With r²SCAN ΔSCF, we obtain for an In atom (neighbours O at 2.03, 2.04, 2.20 and 2.22 Å; nearest metal In at 3.27 Å; 2.3 Å from the defect) at an O vacancy (charge +2; the missing O was bonded to 3 In; nearest metals In at 2.2 Å, In at 2.3 Å, In at 2.6 Å, Ga at 3.3 Å and Zn at 3.7 Å) in InGaZnO4 (amorphous, low density, 4.75 g/cm³) (remark: not checked against measurements; a learned potential made the glass; includes a lasting rearrangement of the glass; without the cell's charged background, about 0.2 eV higher per unit of positive charge) a XPS chemical shift ΔEb of the In 3d level relative to its mean in the defect-free film of 1.02 eV.
Calculations on an In atom (neighbours O at 2.00, 2.05, 2.07 and 2.11 Å; nearest metal In at 3.16 Å; 2.55 Å from the defect) at interstitial H (charge +1; as a hydroxyl; nearest metals In at 2.6 Å, In at 2.7 Å, Ga at 2.8 Å, In at 2.8 Å and Ga at 2.9 Å) in indium gallium oxide (amorphous, 1 In per 1 Ga) with r²SCAN ΔSCF (remark: not checked against measurements; a learned potential made the glass; without the cell's charged background, about 0.2 eV higher per unit of positive charge) yield a XPS chemical shift ΔEb of the In 3d level relative to its mean in the defect-free film of 0.19 eV.
With HSE06 ΔSCF on r²SCAN geometries, we obtain for an In atom (with a share of the trapped electrons; neighbours O at 2.15, 2.16, 2.23, 2.27 and 2.30 Å; nearest metal In at 2.96 Å; 4.3 Å from the defect) at interstitial H (charge -1; as a hydroxyl; nearest metals In at 2.7 Å, In at 2.8 Å, In at 2.8 Å, Ga at 2.9 Å and Zn at 3.3 Å) in In-Ga-Zn oxide (amorphous, 3:1:2 metal atomic ratio) (remark: not checked against measurements; a learned potential made the glass; it may ionize in a larger cell; metals trap two of the electrons, and in HSE06 such forms are almost never as stable as charge +1; without the cell's charged background, about 0.2 eV higher per unit of positive charge) a XPS chemical shift ΔEb of the In 3d level relative to its mean in the defect-free film of -1.01 eV.
With r²SCAN ΔSCF, we obtain for an In atom (with a share of the trapped electrons; neighbours O at 2.17, 2.21 and 2.27 Å; nearest metal In at 2.89 Å; 3.73 Å from the defect) at interstitial H (charge -1; as a hydroxyl; nearest metals Zn at 2.4 Å, Zn at 2.4 Å, Ga at 2.5 Å, Zn at 2.6 Å and Ga at 2.8 Å) in In-Ga-Zn oxide (amorphous, 4:2:3 metal atomic ratio) (remark: not checked against measurements; a learned potential made the glass; it may ionize in a larger cell; metals trap two of the electrons, and in HSE06 such forms are almost never as stable as charge +1; without the cell's charged background, about 0.2 eV higher per unit of positive charge) a XPS chemical shift ΔEb of the In 3d level relative to its mean in the defect-free film of -0.29 eV.
Calculations on an In atom (neighbours O at 2.11, 2.14, 2.18, 2.22, 2.23 and 2.30 Å; nearest metal Zn at 3.13 Å; 2.89 Å from the defect) at interstitial H (charge +1; as a hydroxyl; nearest metals Ga at 2.3 Å, Zn at 2.5 Å, In at 2.6 Å, In at 2.9 Å and Ga at 2.9 Å) in In-Ga-Zn oxide (amorphous, 1:3:6 metal atomic ratio) with LAK ΔSCF on r²SCAN geometries (remark: not checked against measurements; a learned potential made the glass; without the cell's charged background, about 0.2 eV higher per unit of positive charge) yield a XPS chemical shift ΔEb of the In 3d level relative to its mean in the defect-free film of 0.14 eV.
With LAK ΔSCF on r²SCAN geometries, we obtain for an In atom (with a share of the trapped electrons; neighbours O at 2.09, 2.26, 2.29 and 2.35 Å; nearest metal Ga at 2.75 Å; 3.53 Å from the defect) at interstitial H (charge -1; as a hydroxyl; nearest metals In at 2.6 Å, Ga at 2.8 Å, Ga at 2.8 Å, In at 2.9 Å and Ga at 3.0 Å) in indium gallium oxide (amorphous, 3 In per 1 Ga) (remark: not checked against measurements; a learned potential made the glass; it may ionize in a larger cell; metals trap two of the electrons, and in HSE06 such forms are almost never as stable as charge +1; without the cell's charged background, about 0.2 eV higher per unit of positive charge) a XPS chemical shift ΔEb of the In 3d level relative to its mean in the defect-free film of -0.62 eV.
Calculations on an In atom (neighbours O at 2.10, 2.23, 2.24, 2.30 and 2.35 Å; H at 1.85 Å; nearest metal In at 3.12 Å; 1.85 Å from the defect) at an O vacancy holding one H (charge +1; as H on metal; the missing O was bonded to 3 In and 1 Zn; nearest metals In at 2.0 Å, In at 2.4 Å, In at 2.5 Å, Zn at 2.9 Å and In at 3.4 Å) in In-Ga-Zn oxide (amorphous, 5:1:3 metal atomic ratio) with LAK ΔSCF on r²SCAN geometries (remark: not checked against measurements; a learned potential made the glass; the structure isn't a minimum in HSE06; without the cell's charged background, about 0.2 eV higher per unit of positive charge) yield a XPS chemical shift ΔEb of the In 3d level relative to its mean in the defect-free film of -0.04 eV.
Calculations on an In atom (neighbours O at 2.07, 2.08 and 2.10 Å; H at 1.71 Å; nearest metal In at 3.15 Å; 1.71 Å from the defect) at an O vacancy holding one H (charge +1; as H on metal; the missing O was bonded to 4 In; nearest metals In at 1.9 Å, In at 2.3 Å, In at 2.3 Å, In at 2.4 Å and In at 3.8 Å) in amorphous In-Ga-Zn oxide (In:Ga:Zn = 5:1:6) with LAK ΔSCF on r²SCAN geometries (remark: not checked against measurements; a learned potential made the glass; without the cell's charged background, about 0.2 eV higher per unit of positive charge) yield a XPS chemical shift ΔEb of the In 3d level relative to its mean in the defect-free film of 0.36 eV.